Simulation summary

Ba4CaMg3Ge4 in Pm | r²SCAN | conduction-band effective mass 0.41 m_e
Al3GaBAs5 in R3m, no. 160 | r2SCAN+D4 | conduction-band effective mass 0.12 m_e
Al4InBP6 in Cm, no. 8 | r²SCAN | conduction-band effective mass 0.28 m_e
Hf2ZrNiPd3As4 in Cm | r2SCAN+rVV10 | conduction-band effective mass 0.51 m_e
Sn3CSi12 in Fmm2, no. 42 | r²SCAN | conduction-band effective mass 0.27 m_e
Ba2Sr2P2O in I4/mmm | sX-LDA | conduction-band effective mass 0.25 m_e
CdPb2O2I2 in C2/m, no. 12, sheet, 2-layer-thick film | r2SCAN+rVV10 | conduction-band effective mass 0.35 m_e
KCsSiF6 in F-43m, no. 216 | LDA | conduction-band effective mass 0.56 m_e
Sn3Ge3S4Se8, sheet | PBEsol | conduction-band effective mass 0.37 m_e
Hf3PtS8 in P2/m, sheet, 1 layer | HSE12 | conduction-band effective mass 0.54 m_e
ScLuY2O6 in P2_1/c, no. 14 | HSE03 | conduction-band effective mass 2.53 m_e
InAl3Pt4Ta4 in P-43m, no. 215 | HSE06 | conduction-band effective mass 0.22 m_e